reaction Ru(PhEt)(chd)* → Ru(PhEt)* + chd* on Ru(0001) precovered with 1.3 PhEt per nm², 1.59 nm² cell, PhEt: ethylbenzene, chd: 1,3-cyclohexadiene by harmonic transition-state theory on r2SCAN+rVV10//rev-vdW-DF2 (remark: the same calculation in rev-vdW-DF2 missed its lab check on clean surfaces' barriers; the path may rise further; only an estimate, as no saddle converged; may be too fast, as any rise to the separated fragments isn't counted) -> log10 of the forward rate constant in s⁻¹ at 200 °C 3.2, log10 of the forward rate constant in s⁻¹ at 300 °C 4.8, log10 of the forward rate constant in s⁻¹ at 400 °C 5.9
surface step IrF* + H* → Ir* + HF* on an Ir(211) surface by harmonic transition-state theory on optB88-vdW//rev-vdW-DF2 (remark: the same calculation in rev-vdW-DF2 missed its lab check on barriers; the saddle is only one stage's, and another may be higher; DFT didn't follow the whole path) -> base-10 logarithm of the per-site forward rate constant in s⁻¹ at 200 °C and unit coverages -0.5, base-10 logarithm of the per-site forward rate constant in s⁻¹ at 300 °C and unit coverages 1.8, base-10 logarithm of the per-site forward rate constant in s⁻¹ at 400 °C and unit coverages 3.4, base-10 logarithm of the per-site reverse rate constant in s⁻¹ at 300 °C and unit coverages 12.1
reaction chain-C6* → CCCCC* + C* on Al/Ir-terminated IrAl(110), chain-C6: a chain of bare carbon atoms by harmonic transition-state theory on r2SCAN+rVV10//rev-vdW-DF2 (remark: the same calculation in rev-vdW-DF2 missed its lab check on barriers) -> log10 of the forward rate constant in s⁻¹ at 200 °C -8.5, log10 of the forward rate constant in s⁻¹ at 300 °C -4.8, log10 of the forward rate constant in s⁻¹ at 400 °C -2.2, base-10 logarithm of the per-site reverse rate constant in s⁻¹ at 300 °C and unit coverages 0.4
reaction Al(CH₃)₃Cl* + RhCl₂* → Al(CH₃)₂Cl* + Rh(CH₃)Cl₂* on the Al/Rh-terminated RhAl(110) surface by harmonic transition-state theory on rev-vdW-DF2 (remark: this method missed its lab check on barriers; a pose with a barely broken bond is lower; the saddle is only one stage's, and another may be higher; DFT didn't follow the whole path) -> base-10 logarithm of the per-site forward rate constant in s⁻¹ at 200 °C and unit coverages 6.8, base-10 logarithm of the per-site forward rate constant in s⁻¹ at 300 °C and unit coverages 8.0, base-10 logarithm of the per-site forward rate constant in s⁻¹ at 400 °C and unit coverages 8.9
reaction MoCp(CO)* → Mo(CO)* + (Cp)* on Mo(111) by harmonic transition-state theory on rev-vdW-DF2 (remark: this method missed its lab check on barriers) -> log10 of the forward rate constant in s⁻¹ at 200 °C 5.7, log10 of the forward rate constant in s⁻¹ at 300 °C 7.0, log10 of the forward rate constant in s⁻¹ at 400 °C 7.8, base-10 logarithm of the per-site reverse rate constant in s⁻¹ at 300 °C and unit coverages 8.5
the reaction Al(CH3)* + H* → Al* + CH4* on Al/Ni-terminated NiAl(110) by harmonic transition-state theory on r2SCAN+rVV10//rev-vdW-DF2 (remark: the same calculation in rev-vdW-DF2 missed its lab check on barriers) -> base-10 logarithm of the per-site forward rate constant in s⁻¹ at 200 °C and unit coverages -8.8, base-10 logarithm of the per-site forward rate constant in s⁻¹ at 300 °C and unit coverages -5.0, base-10 logarithm of the per-site forward rate constant in s⁻¹ at 400 °C and unit coverages -2.4, base-10 logarithm of the per-site reverse rate constant in s⁻¹ at 300 °C and unit coverages 2.9
NO(a) → N(a) + O(a) dissociation step on the Si-terminated CoSi₂(111) facet by harmonic transition-state theory on r2SCAN+rVV10//rev-vdW-DF2 (remark: the same calculation in rev-vdW-DF2 missed its lab check on barriers) -> log10 of the forward rate constant in s⁻¹ at 200 °C 8.6, log10 of the forward rate constant in s⁻¹ at 300 °C 9.4, log10 of the forward rate constant in s⁻¹ at 400 °C 10.0
SiI₂(a) → SiI(a) + I(a) on Si-terminated C54-TiSi₂(111) with 17.6 atoms/nm² of predeposited Si, A = 1.36 nm² by harmonic transition-state theory on optB88-vdW//rev-vdW-DF2 (remark: the same calculation in rev-vdW-DF2 missed its lab check on clean surfaces' barriers; the surface itself rearranges; the layer rearranges into a lower form than its reference; the layer has a lower arrangement that the search missed; the search may have missed a lower arrangement of the layer) -> log10 of the forward rate constant in s⁻¹ at 200 °C 6.0, log10 of the forward rate constant in s⁻¹ at 300 °C 7.2, log10 of the forward rate constant in s⁻¹ at 400 °C 8.1, base-10 logarithm of the per-site reverse rate constant in s⁻¹ at 300 °C and unit coverages 2.2
reaction Mo((CH3)3CN)(N(CH3)2)2* → Mo(N(CH3)2)2* + (CH3)3CN* on Si-terminated Mo3Si(110) by harmonic transition-state theory on RPBE//rev-vdW-DF2 -> log10 of the forward rate constant in s⁻¹ at 200 °C -1.1, log10 of the forward rate constant in s⁻¹ at 300 °C 1.3, log10 of the forward rate constant in s⁻¹ at 400 °C 3.0, base-10 logarithm of the per-site reverse rate constant in s⁻¹ at 300 °C and unit coverages -2.9
the reaction Ti(CH3)* → Ti(CH2)* + H* on Si-terminated TiSi(210) (axes b < c < a) by harmonic transition-state theory on RPBE//rev-vdW-DF2 -> log10 of the forward rate constant in s⁻¹ at 200 °C 3.0, log10 of the forward rate constant in s⁻¹ at 300 °C 4.8, log10 of the forward rate constant in s⁻¹ at 400 °C 6.1, base-10 logarithm of the per-site reverse rate constant in s⁻¹ at 300 °C and unit coverages 10.0
cleavage of hydrogen from surface-bound RuHCl₃, with RuCl₃ and H both staying adsorbed, on RuAl(100) terminated by aluminum by harmonic transition-state theory on rev-vdW-DF2 (remark: this method missed its lab check on barriers) -> log10 of the forward rate constant in s⁻¹ at 200 °C 0.9, log10 of the forward rate constant in s⁻¹ at 300 °C 3.2, log10 of the forward rate constant in s⁻¹ at 400 °C 4.8
the reaction SiH2OCH(CH2N(CH3)2)(CH3)* → dmap* + SiH2* on Ni/Si-terminated NiSi(111), dmap: 1-dimethylamino-2-propoxide by harmonic transition-state theory on RPBE//rev-vdW-DF2 -> log10 of the forward rate constant in s⁻¹ at 200 °C 12.2, log10 of the forward rate constant in s⁻¹ at 300 °C 12.3, log10 of the forward rate constant in s⁻¹ at 400 °C 12.4, base-10 logarithm of the per-site reverse rate constant in s⁻¹ at 300 °C and unit coverages 5.2
the reaction SiIOC(CH3)(CHC(CH3)(O))* → acac* + SiI* on Si-terminated PtSi(011) (axes b < a < c), acac: acetylacetonate by harmonic transition-state theory on r2SCAN+rVV10//rev-vdW-DF2 (remark: the same calculation in rev-vdW-DF2 missed its lab check on barriers; a much lower path may exist) -> log10 of the forward rate constant in s⁻¹ at 200 °C -6.0, log10 of the forward rate constant in s⁻¹ at 300 °C -2.4, log10 of the forward rate constant in s⁻¹ at 400 °C 0.1, base-10 logarithm of the per-site reverse rate constant in s⁻¹ at 300 °C and unit coverages 2.6
the reaction cyclo[C(CH3)(SiCl2)CHCHCHCH]* → (MeCp)* + SiCl2* on Si-terminated ZrSi2(021) (axes c < a < b) by harmonic transition-state theory on RPBE//rev-vdW-DF2 -> log10 of the forward rate constant in s⁻¹ at 200 °C 7.1, log10 of the forward rate constant in s⁻¹ at 300 °C 8.2, log10 of the forward rate constant in s⁻¹ at 400 °C 9.0, base-10 logarithm of the per-site reverse rate constant in s⁻¹ at 300 °C and unit coverages -0.5
reaction (Cp)* → CHCHCHCHCH* on Rh(111) precovered with 4.0 CO per nm², A = 1.01 nm² by harmonic transition-state theory on optB88-vdW//rev-vdW-DF2 (remark: the same calculation in rev-vdW-DF2 missed its lab check on clean surfaces' barriers) -> log10 of the forward rate constant in s⁻¹ at 200 °C 0.8, log10 of the forward rate constant in s⁻¹ at 300 °C 3.0, log10 of the forward rate constant in s⁻¹ at 400 °C 4.5, log10 of the reverse rate coefficient in s⁻¹ at 300 °C 7.5
SiH₃N(CH₃)₂* → SiH₂N(CH₃)₂* + H* on Ru/Si-terminated RuSi(110) with the CsCl structure by harmonic transition-state theory on rev-vdW-DF2 (remark: this method missed its lab check on barriers; the saddle has no imaginary mode on a rigid slab; it probably has a faster way to split) -> log10 of the forward rate constant in s⁻¹ at 200 °C 12.0, log10 of the forward rate constant in s⁻¹ at 300 °C 12.2, log10 of the forward rate constant in s⁻¹ at 400 °C 12.3, base-10 logarithm of the per-site reverse rate constant in s⁻¹ at 300 °C and unit coverages 11.1, log10 of the reactive sticking coefficient at 300 °C 0.0